DFT results

Crystal  Case  Theory  Remark  IR intensity per cell from the dynamic dipole normal to the surface [km/mol]
alpha-cristobalite SiO2 (101) surface carrying 4.9 × 10¹⁴ single silanols/cm²  band of the bend of OH bonded to Si (mixed with the Si-O stretch of OH bonded to Si; 3 modes per cell) at the reacting site after the step O-H* + MoCl5 → O-MoCl4* + HCl, 1.6 nm² supercell  GGA-PBEsol  not checked against measurements; the product may have lower forms  82